Calculated properties

We ran WC on monoclinic NbW2Mo (space group #10) (under +1% of biaxial strain in the (001) plane (on the ordered crystal's own axes)) and found that its electronic DOS in a window of about ±0.4 eV centered on the Fermi energy is 0.451 states/eV per atom. When a substitutional S impurity at the C site (site 3 of 3) in monoclinic Hf2CN (space group #5) (1 in 9) is calculated with rev-vdW-DF2, the electronic DOS in a window of about ±0.4 eV centered on the Fermi energy is 0.224 states/eV per atom. We ran DFT-PBE on a substitutional As impurity at the C site (site 3 of 5) in monoclinic Si6C5Ge (space group #8) (1 in 15) and found that its electronic DOS in a window of about ±0.4 eV centered on the Fermi energy is 0.161 states/eV per atom. We ran optB88-vdW on Au substituting for Pt in PtNiSi2 (space group P4mm) (25% Au) and found that its electronic DOS in a window of about ±0.4 eV centered on the Fermi energy is 0.348 states/eV per atom. We ran DFT-PBEsol on a substitutional Sb impurity at the Nb site in orthorhombic Zr2TaNbN4 (space group #25) (1 in 4) and found that its electronic DOS in a window of about ±0.4 eV centered on the Fermi energy is 0.341 states/eV per atom. We ran DFT-PBEsol on a neutral Si vacancy (site 2 of 4) in TiTaSi4 (space group Amm2) (30-atom cell) and found that its electronic DOS in a window of about ±0.4 eV centered on the Fermi energy is 0.317 states/eV per atom. We ran optB88-vdW on Hg substituting for Ga in Cr3Ga (space group Pm-3n) (12.5% Hg) and found that its electronic DOS in a window of about ±0.4 eV centered on the Fermi energy is 0.778 states/eV per atom. When cubic TaV4Cr (space group #216) is calculated with DFT (LDA), the electronic DOS in a window of about ±0.4 eV centered on the Fermi energy is 0.772 states/eV per atom.